When perovskite BaTiO$_3$:Mg,Nb (1 Mg_Ti + 2 Nb_Ti per 8 f.u.) (lowest-energy configuration found, zero stress, space group Cm, pseudocubic axes with a ≤ b ≤ c) is calculated with PBEsol on r²SCAN+rVV10 geometries (remark: not checked against measurements), the site-averaged aa component of the O Born effective charge tensor is -2.95 e, the average O Born charge Z* parallel to b is -2.87 e and the average Born effective charge of O along the c axis is -2.87 e.

We ran PBEsol on r²SCAN+rVV10 geometries on rutile-type TiO$_2$ with 2 substitutional In on the Ti sublattice and 1 vacancy on the O sublattice per 16-formula-unit cell (space group P1, lowest-energy configuration sampled, fully relaxed at zero pressure, a ≤ b in the parent rutile frame) (remark: not checked against measurements; the rutile cell can't hold a distortion that may lower it) and found that its site-averaged aa component of the O Born effective charge tensor is -2.78 e, its average O Born charge Z* parallel to b is -2.78 e and its average Born effective charge of O along the c axis is -3.36 e.

We ran PBEsol on r²SCAN+rVV10 geometries on (Sr, Hf) co-substituted perovskite CaTiO$_3$ (6 Sr on Ca sites and 6 Hf on Ti sites per 8 formula units) (single SQS, zero stress, space group P1, pseudocubic axes with a ≤ b ≤ c) (remark: not checked against measurements) and found that its site-averaged aa component of the O Born effective charge tensor is -2.80 e, its average O Born charge Z* parallel to b is -2.80 e and its average Born effective charge of O along the c axis is -2.75 e.